Relaxed structures from a DFT study of H2 adsorbed on Si-terminated TaSi2(10-12) precovered with 9.2 Cl per nm²

They can include metastable forms and reference structures, such as a clean host or a free molecule. Learned potentials proposed many of the starting structures, and made any amorphous part.

A slab (Cl14H2Si60Ta27), relaxed in rev-vdW-DF2 with the first 45 atoms held:
103
Lattice="14.3049 0 0 -4.6427 10.6756 0 0 0 25" pbc="T T F"
Si 10.787 1.638 6
Si 6.519 2.264 6.038
Si -0.298 5.197 6
Si 9.74 5.822 6.038
Si 2.923 8.755 6
Si -1.344 9.381 6.038
Si 13.721 0.529 6.488
Si 2.636 4.087 6.488
Si 5.857 7.646 6.488
Ta 8.317 0.564 6.88
Si 4.068 1.101 6.86
Ta 11.538 4.123 6.88
Si 7.289 4.66 6.86
Ta 0.454 7.681 6.88
Si 10.509 8.218 6.86
Ta 0.257 3.004 7.31
Ta 3.478 6.563 7.31
Ta 6.698 10.121 7.31
Ta 1.67 0.107 7.74
Ta 4.891 3.665 7.74
Ta 8.112 7.224 7.74
Si 9.069 3.049 7.759
Si -2.015 6.607 7.759
Si 1.205 10.166 7.759
Si 12.182 1.921 8.132
Si 1.098 5.48 8.132
Si 4.319 9.038 8.132
Si 6.761 2.045 8.581
Si 2.493 2.671 8.62
Si 9.981 5.604 8.581
Si 5.714 6.229 8.62
Si -1.103 9.162 8.581
Si 8.935 9.788 8.62
Si 9.695 0.936 9.069
Si -1.389 4.494 9.069
Si 1.831 8.053 9.069
Si 0.042 1.508 9.442
Si 3.263 5.067 9.442
Si 6.483 8.625 9.442
Ta 4.291 0.971 9.461
Ta 7.512 4.53 9.461
Ta 10.733 8.088 9.461
Ta 10.536 3.411 9.891
Ta -0.548 6.97 9.891
Ta 2.672 10.528 9.891
Ta 0.859 4.051 10.239
Ta 11.944 0.516 10.306
Si 5.057 3.461 10.303
Si 8.269 7.022 10.315
Ta 4.088 7.617 10.306
Si -2.789 10.579 10.353
Si 8.184 2.304 10.683
Si 11.389 5.872 10.685
Si 0.307 9.441 10.704
Si 2.738 2.465 11.106
Si 4.902 10.198 11.14
Si 9.13 9.58 11.223
Si 12.773 3.056 11.325
Si 5.896 6.003 11.259
Si 1.676 6.624 11.257
Si 5.694 1.344 11.725
Si 8.913 4.924 11.672
Si -2.17 8.499 11.753
Ta 6.72 8.549 11.941
Ta 3.496 4.91 11.958
Ta 0.366 1.428 12.066
Si 10.345 2.007 12.146
Si -0.803 5.479 12.143
Si 2.449 9.084 12.16
Ta 6.566 3.766 12.383
Ta 9.759 7.356 12.387
Ta 3.324 0.289 12.507
Ta 7.99 0.863 12.814
Si 1.098 4.272 12.807
Si 11.868 0.339 12.948
Ta 11.116 4.484 12.858
Si 4.407 7.83 12.861
Ta 0.106 8.005 12.875
Si 4.237 2.738 13.179
Si 7.364 6.327 13.237
Si -3.731 9.857 13.232
Si 8.778 3.256 13.614
Si -2.239 6.779 13.686
Si 1.012 10.39 13.7
Si 5.193 9.902 13.811
Si 1.964 2.363 13.928
Cl 3.85 6.191 14.16
Si 13.366 1.544 14.277
Cl 9.357 8.587 14.624
Cl 5.612 3.304 14.819
Cl 12.572 3.516 14.823
Cl -2.124 10.06 14.833
Cl 9.692 4.635 15.049
Cl 0.895 7.338 14.967
Cl 8.471 1.708 15.246
Cl 6.972 6.412 15.305
Cl -2.263 6.846 15.79
Cl 5.465 9.507 15.848
Cl 1.053 10.62 15.784
Cl 1.969 2.701 15.973
Cl 13.46 0.77 16.196
H 0 5.295 17.428
H 0.063 4.798 17.989

A slab (Cl14H2Si60Ta27), relaxed in rev-vdW-DF2 with the first 45 atoms held:
103
Lattice="14.3049 0 0 -4.6427 10.6756 0 0 0 25" pbc="T T F"
Si 10.787 1.638 6
Si 6.519 2.264 6.038
Si -0.298 5.197 6
Si 9.74 5.822 6.038
Si 2.923 8.755 6
Si -1.344 9.381 6.038
Si 13.721 0.529 6.488
Si 2.636 4.087 6.488
Si 5.857 7.646 6.488
Ta 8.317 0.564 6.88
Si 4.068 1.101 6.86
Ta 11.538 4.123 6.88
Si 7.289 4.66 6.86
Ta 0.454 7.681 6.88
Si 10.509 8.218 6.86
Ta 0.257 3.004 7.31
Ta 3.478 6.563 7.31
Ta 6.698 10.121 7.31
Ta 1.67 0.107 7.74
Ta 4.891 3.665 7.74
Ta 8.112 7.224 7.74
Si 9.069 3.049 7.759
Si -2.015 6.607 7.759
Si 1.205 10.166 7.759
Si 12.182 1.921 8.132
Si 1.098 5.48 8.132
Si 4.319 9.038 8.132
Si 6.761 2.045 8.581
Si 2.493 2.671 8.62
Si 9.981 5.604 8.581
Si 5.714 6.229 8.62
Si -1.103 9.162 8.581
Si 8.935 9.788 8.62
Si 9.695 0.936 9.069
Si -1.389 4.494 9.069
Si 1.831 8.053 9.069
Si 0.042 1.508 9.442
Si 3.263 5.067 9.442
Si 6.483 8.625 9.442
Ta 4.291 0.971 9.461
Ta 7.512 4.53 9.461
Ta 10.733 8.088 9.461
Ta 10.536 3.411 9.891
Ta -0.548 6.97 9.891
Ta 2.672 10.528 9.891
Ta 11.943 0.515 10.303
Si 5.054 3.438 10.305
Ta 0.854 4.067 10.296
Si 8.265 7.022 10.312
Ta 4.089 7.611 10.32
Si -2.781 10.573 10.338
Si 8.183 2.309 10.686
Si 11.35 5.879 10.68
Si 0.312 9.435 10.689
Si 2.704 2.437 11.12
Si 4.901 10.207 11.146
Si 1.7 6.648 11.209
Si 9.149 9.595 11.235
Si 12.802 3.067 11.334
Si 5.887 5.985 11.264
Si 5.712 1.338 11.695
Si 8.892 4.933 11.694
Si -2.219 8.505 11.768
Ta 6.731 8.56 11.935
Ta 0.362 1.413 12.024
Ta 3.487 4.892 11.985
Si -0.854 5.464 12.033
Si 10.346 1.998 12.147
Si 2.461 9.047 12.177
Ta 6.546 3.754 12.396
Ta 9.743 7.363 12.388
Ta 3.391 0.222 12.455
Ta 7.989 0.868 12.822
Ta 0.061 7.986 12.797
Si 11.918 0.371 12.944
Ta 11.106 4.481 12.852
Si 4.445 7.851 12.881
Si 4.161 2.662 13.186
Si 1.158 5.28 13.159
Si 7.373 6.35 13.25
Si -3.676 9.942 13.262
Si 8.764 3.256 13.614
Si -2.251 6.772 13.638
Si 1.772 3.026 13.669
Si 1.066 10.305 13.698
Si 5.24 9.932 13.809
Si 13.439 1.603 14.246
Cl 4.047 6.165 14.186
Cl 9.42 8.637 14.624
Cl 5.568 3.24 14.807
Cl 12.612 3.562 14.796
Cl -2.092 10.25 14.842
Cl 1.015 6.863 14.862
Cl 9.717 4.58 15.066
Cl 8.409 1.674 15.257
Cl 7.069 6.405 15.335
Cl -2.185 6.959 15.739
Cl 1.959 3.118 15.783
Cl 5.538 9.534 15.843
Cl 1.165 10.238 15.796
Cl 13.616 0.87 16.171
H -0.621 5.043 17.796
H -0.165 4.452 17.872

A slab (Cl14H2Si60Ta27), relaxed in rev-vdW-DF2 with the first 45 atoms held:
103
Lattice="14.3049 0 0 -4.6427 10.6756 0 0 0 25" pbc="T T F"
Si 10.787 1.638 6
Si 6.519 2.264 6.038
Si -0.298 5.197 6
Si 9.74 5.822 6.038
Si 2.923 8.755 6
Si -1.344 9.381 6.038
Si 13.721 0.529 6.488
Si 2.636 4.087 6.488
Si 5.857 7.646 6.488
Ta 8.317 0.564 6.88
Si 4.068 1.101 6.86
Ta 11.538 4.123 6.88
Si 7.289 4.66 6.86
Ta 0.454 7.681 6.88
Si 10.509 8.218 6.86
Ta 0.257 3.004 7.31
Ta 3.478 6.563 7.31
Ta 6.698 10.121 7.31
Ta 1.67 0.107 7.74
Ta 4.891 3.665 7.74
Ta 8.112 7.224 7.74
Si 9.069 3.049 7.759
Si -2.015 6.607 7.759
Si 1.205 10.166 7.759
Si 12.182 1.921 8.132
Si 1.098 5.48 8.132
Si 4.319 9.038 8.132
Si 6.761 2.045 8.581
Si 2.493 2.671 8.62
Si 9.981 5.604 8.581
Si 5.714 6.229 8.62
Si -1.103 9.162 8.581
Si 8.935 9.788 8.62
Si 9.695 0.936 9.069
Si -1.389 4.494 9.069
Si 1.831 8.053 9.069
Si 0.042 1.508 9.442
Si 3.263 5.067 9.442
Si 6.483 8.625 9.442
Ta 4.291 0.971 9.461
Ta 7.512 4.53 9.461
Ta 10.733 8.088 9.461
Ta 10.536 3.411 9.891
Ta -0.548 6.97 9.891
Ta 2.672 10.528 9.891
Ta 11.941 0.516 10.302
Si 5.06 3.439 10.301
Ta 0.851 4.058 10.283
Si 8.268 7.018 10.315
Ta 4.091 7.61 10.32
Si -2.78 10.576 10.342
Si 8.184 2.31 10.683
Si 11.355 5.886 10.681
Si 0.303 9.434 10.707
Si 2.719 2.457 11.098
Si 4.898 10.203 11.141
Si 1.712 6.652 11.205
Si 9.145 9.589 11.23
Si 12.796 3.068 11.325
Si 5.898 5.99 11.257
Si 5.708 1.341 11.688
Si 8.897 4.933 11.695
Si -2.22 8.528 11.784
Ta 6.731 8.558 11.934
Ta 0.349 1.407 12.011
Ta 3.495 4.896 11.989
Si -0.853 5.468 12.044
Si 10.345 1.997 12.153
Si 2.457 9.048 12.209
Ta 6.556 3.757 12.389
Ta 9.753 7.364 12.393
Ta 3.339 0.288 12.487
Ta 7.977 0.863 12.814
Ta 11.112 4.479 12.847
Ta 0.04 7.997 12.847
Si 11.915 0.368 12.942
Si 4.448 7.841 12.875
Si 1.192 5.213 13.104
Si 4.231 2.679 13.187
Si 7.379 6.346 13.249
Si -3.71 9.943 13.265
Si 1.86 2.876 13.642
Si 8.77 3.24 13.609
Si -2.254 6.752 13.691
Si 1.037 10.349 13.726
Si 5.243 9.931 13.799
Si 13.435 1.599 14.24
Cl 4.077 6.157 14.182
H -0.899 8.242 14.46
H -0.228 8.804 14.523
Cl 9.415 8.634 14.632
Cl 5.589 3.258 14.829
Cl 12.646 3.572 14.78
Cl 1.049 6.549 14.867
Cl -2.202 10.4 14.897
Cl 9.722 4.551 15.061
Cl 8.416 1.66 15.252
Cl 7.093 6.404 15.338
Cl 1.915 3.123 15.749
Cl -2.299 6.823 15.825
Cl 5.508 9.515 15.834
Cl 1.146 10.398 15.843
Cl 13.58 0.866 16.169

A slab (Cl14H2Si60Ta27), relaxed in rev-vdW-DF2 with the first 45 atoms held:
103
Lattice="14.3049 0 0 -4.6427 10.6756 0 0 0 25" pbc="T T F"
Si 10.787 1.638 6
Si 6.519 2.264 6.038
Si -0.298 5.197 6
Si 9.74 5.822 6.038
Si 2.923 8.755 6
Si -1.344 9.381 6.038
Si 13.721 0.529 6.488
Si 2.636 4.087 6.488
Si 5.857 7.646 6.488
Ta 8.317 0.564 6.88
Si 4.068 1.101 6.86
Ta 11.538 4.123 6.88
Si 7.289 4.66 6.86
Ta 0.454 7.681 6.88
Si 10.509 8.218 6.86
Ta 0.257 3.004 7.31
Ta 3.478 6.563 7.31
Ta 6.698 10.121 7.31
Ta 1.67 0.107 7.74
Ta 4.891 3.665 7.74
Ta 8.112 7.224 7.74
Si 9.069 3.049 7.759
Si -2.015 6.607 7.759
Si 1.205 10.166 7.759
Si 12.182 1.921 8.132
Si 1.098 5.48 8.132
Si 4.319 9.038 8.132
Si 6.761 2.045 8.581
Si 2.493 2.671 8.62
Si 9.981 5.604 8.581
Si 5.714 6.229 8.62
Si -1.103 9.162 8.581
Si 8.935 9.788 8.62
Si 9.695 0.936 9.069
Si -1.389 4.494 9.069
Si 1.831 8.053 9.069
Si 0.042 1.508 9.442
Si 3.263 5.067 9.442
Si 6.483 8.625 9.442
Ta 4.291 0.971 9.461
Ta 7.512 4.53 9.461
Ta 10.733 8.088 9.461
Ta 10.536 3.411 9.891
Ta -0.548 6.97 9.891
Ta 2.672 10.528 9.891
Ta 11.943 0.515 10.303
Si 5.054 3.438 10.305
Ta 0.854 4.067 10.296
Si 8.265 7.021 10.312
Ta 4.089 7.611 10.321
Si -2.781 10.573 10.338
Si 8.183 2.309 10.686
Si 11.35 5.879 10.68
Si 0.312 9.435 10.689
Si 2.704 2.437 11.12
Si 4.901 10.208 11.146
Si 1.7 6.648 11.208
Si 9.149 9.595 11.235
Si 12.802 3.067 11.334
Si 5.888 5.986 11.263
Si 5.711 1.338 11.695
Si 8.892 4.933 11.694
Si -2.219 8.505 11.768
Ta 6.731 8.56 11.935
Ta 0.362 1.413 12.024
Ta 3.488 4.892 11.985
Si -0.855 5.465 12.033
Si 10.347 1.998 12.147
Si 2.461 9.047 12.176
Ta 6.545 3.754 12.396
Ta 9.744 7.363 12.387
Ta 3.391 0.221 12.456
Ta 7.989 0.867 12.822
Ta 0.061 7.986 12.796
Si 11.92 0.371 12.943
Ta 11.106 4.481 12.853
Si 4.445 7.853 12.881
Si 4.159 2.662 13.188
Si 1.159 5.281 13.157
Si 7.373 6.35 13.25
Si -3.676 9.942 13.261
Si 8.763 3.256 13.615
Si -2.251 6.772 13.639
Si 1.771 3.026 13.672
Si 1.066 10.305 13.698
Si 5.242 9.933 13.809
Si 13.44 1.602 14.247
Cl 4.048 6.165 14.186
Cl 9.423 8.635 14.62
Cl 5.568 3.241 14.808
Cl 12.613 3.561 14.799
Cl -2.092 10.25 14.844
Cl 1.018 6.864 14.86
Cl 9.716 4.581 15.066
Cl 8.409 1.674 15.257
Cl 7.07 6.405 15.335
Cl -2.182 6.954 15.741
Cl 1.942 3.129 15.787
Cl 5.543 9.536 15.844
Cl 1.165 10.239 15.796
Cl 13.614 0.863 16.17
H 8.571 8.278 17.824
H 9.288 8.179 18.028

A slab (Cl14H2Si60Ta27), relaxed in rev-vdW-DF2 with the first 45 atoms held:
103
Lattice="14.3049 0 0 -4.6427 10.6756 0 0 0 25" pbc="T T F"
Si 10.787 1.638 6
Si 6.519 2.264 6.038
Si -0.298 5.197 6
Si 9.74 5.822 6.038
Si 2.923 8.755 6
Si -1.344 9.381 6.038
Si 13.721 0.529 6.488
Si 2.636 4.087 6.488
Si 5.857 7.646 6.488
Ta 8.317 0.564 6.88
Si 4.068 1.101 6.86
Ta 11.538 4.123 6.88
Si 7.289 4.66 6.86
Ta 0.454 7.681 6.88
Si 10.509 8.218 6.86
Ta 0.257 3.004 7.31
Ta 3.478 6.563 7.31
Ta 6.698 10.121 7.31
Ta 1.67 0.107 7.74
Ta 4.891 3.665 7.74
Ta 8.112 7.224 7.74
Si 9.069 3.049 7.759
Si -2.015 6.607 7.759
Si 1.205 10.166 7.759
Si 12.182 1.921 8.132
Si 1.098 5.48 8.132
Si 4.319 9.038 8.132
Si 6.761 2.045 8.581
Si 2.493 2.671 8.62
Si 9.981 5.604 8.581
Si 5.714 6.229 8.62
Si -1.103 9.162 8.581
Si 8.935 9.788 8.62
Si 9.695 0.936 9.069
Si -1.389 4.494 9.069
Si 1.831 8.053 9.069
Si 0.042 1.508 9.442
Si 3.263 5.067 9.442
Si 6.483 8.625 9.442
Ta 4.291 0.971 9.461
Ta 7.512 4.53 9.461
Ta 10.733 8.088 9.461
Ta 10.536 3.411 9.891
Ta -0.548 6.97 9.891
Ta 2.672 10.528 9.891
Ta 11.949 0.512 10.295
Si 5.032 3.461 10.342
Ta 0.865 4.091 10.272
Si 8.276 7.022 10.312
Ta 4.092 7.619 10.305
Si -2.787 10.575 10.326
Si 8.189 2.303 10.681
Si 11.391 5.883 10.688
Si 0.317 9.44 10.664
Si 4.91 10.217 11.138
Si 2.684 2.449 11.243
Si 1.702 6.635 11.174
Si 9.156 9.568 11.208
Si 12.761 3.061 11.286
Si 5.877 5.999 11.278
Si 5.691 1.381 11.743
Si 8.919 4.924 11.679
Si -2.209 8.503 11.771
Ta 6.753 8.576 11.943
Ta 0.284 1.384 11.982
Ta 3.448 4.923 11.991
Si -0.756 5.419 12.113
Si 10.361 1.99 12.158
Si 2.462 9.053 12.192
Ta 3.392 0.208 12.41
Ta 6.589 3.772 12.381
Ta 9.761 7.359 12.393
Ta 7.996 0.859 12.815
Ta 0.088 7.993 12.772
Si 12.005 0.423 12.932
Si 1.071 3.764 12.851
Ta 11.136 4.496 12.853
Si 4.46 7.917 12.871
Si 7.381 6.351 13.237
Si -3.666 9.948 13.237
Si 4.001 2.754 13.426
Si 8.81 3.251 13.607
Si -2.201 6.788 13.667
Si 1.053 10.363 13.69
Si 1.219 5.865 13.789
Si 5.318 10.016 13.802
Si -0.711 1.703 14.246
Cl 3.994 6.239 14.199
H -0.462 8.004 14.604
H 0.335 8.318 14.644
Cl 9.397 8.674 14.607
Cl 5.799 3.338 14.749
Cl -2.12 10.281 14.804
Cl 12.502 3.494 14.856
Cl 9.692 4.672 15.034
Cl 2.8 2.788 15.227
Cl 8.509 1.718 15.251
Cl 7.026 6.47 15.31
Cl -2.283 6.893 15.792
Cl 5.627 9.606 15.833
Cl 1.11 10.501 15.796
Cl 1.168 5.695 15.878
Cl -0.369 1.028 16.165

A slab (Cl14Si60Ta27), relaxed in rev-vdW-DF2 with the first 45 atoms held:
101
Lattice="14.3049 0 0 -4.6427 10.6756 0 0 0 25" pbc="T T F"
Si 10.787 1.638 6
Si 6.519 2.264 6.038
Si -0.298 5.197 6
Si 9.74 5.822 6.038
Si 2.923 8.755 6
Si -1.344 9.381 6.038
Si 13.721 0.529 6.488
Si 2.636 4.087 6.488
Si 5.857 7.646 6.488
Ta 8.317 0.564 6.88
Si 4.068 1.101 6.86
Ta 11.538 4.123 6.88
Si 7.289 4.66 6.86
Ta 0.454 7.681 6.88
Si 10.509 8.218 6.86
Ta 0.257 3.004 7.31
Ta 3.478 6.563 7.31
Ta 6.698 10.121 7.31
Ta 1.67 0.107 7.74
Ta 4.891 3.665 7.74
Ta 8.112 7.224 7.74
Si 9.069 3.049 7.759
Si -2.015 6.607 7.759
Si 1.205 10.166 7.759
Si 12.182 1.921 8.132
Si 1.098 5.48 8.132
Si 4.319 9.038 8.132
Si 6.761 2.045 8.581
Si 2.493 2.671 8.62
Si 9.981 5.604 8.581
Si 5.714 6.229 8.62
Si -1.103 9.162 8.581
Si 8.935 9.788 8.62
Si 9.695 0.936 9.069
Si -1.389 4.494 9.069
Si 1.831 8.053 9.069
Si 0.042 1.508 9.442
Si 3.263 5.067 9.442
Si 6.483 8.625 9.442
Ta 4.291 0.971 9.461
Ta 7.512 4.53 9.461
Ta 10.733 8.088 9.461
Ta 10.536 3.411 9.891
Ta -0.548 6.97 9.891
Ta 2.672 10.528 9.891
Ta 0.858 4.051 10.239
Ta 11.944 0.516 10.306
Si 5.057 3.461 10.303
Si 8.269 7.022 10.315
Ta 4.088 7.617 10.306
Si -2.788 10.579 10.353
Si 8.184 2.304 10.683
Si 11.389 5.872 10.685
Si 0.307 9.441 10.704
Si 2.737 2.465 11.106
Si 4.902 10.198 11.14
Si 9.13 9.579 11.223
Si 12.773 3.055 11.325
Si 5.896 6.003 11.259
Si 1.676 6.624 11.257
Si 5.693 1.344 11.725
Si 8.913 4.924 11.673
Si -2.17 8.499 11.754
Ta 6.72 8.549 11.941
Ta 3.496 4.909 11.958
Ta 0.366 1.427 12.066
Si 10.345 2.007 12.146
Si -0.804 5.479 12.143
Si 2.449 9.084 12.159
Ta 6.566 3.766 12.383
Ta 9.759 7.355 12.388
Ta 3.324 0.289 12.508
Ta 7.99 0.863 12.814
Si 1.098 4.274 12.807
Si 11.868 0.338 12.948
Ta 11.115 4.484 12.858
Si 4.408 7.83 12.861
Ta 0.107 8.004 12.876
Si 4.236 2.738 13.18
Si 7.364 6.327 13.237
Si -3.73 9.857 13.231
Si 8.778 3.256 13.614
Si -2.238 6.778 13.688
Si 1.012 10.39 13.701
Si 5.193 9.902 13.811
Si 1.961 2.366 13.929
Cl 3.851 6.191 14.16
Si 13.367 1.541 14.277
Cl 9.359 8.584 14.624
Cl 5.612 3.304 14.819
Cl 12.572 3.513 14.824
Cl -2.124 10.061 14.835
Cl 9.692 4.634 15.049
Cl 0.896 7.338 14.965
Cl 8.47 1.708 15.247
Cl 6.972 6.412 15.305
Cl -2.258 6.841 15.792
Cl 5.465 9.507 15.848
Cl 1.053 10.62 15.785
Cl 1.963 2.707 15.975
Cl 13.461 0.765 16.196
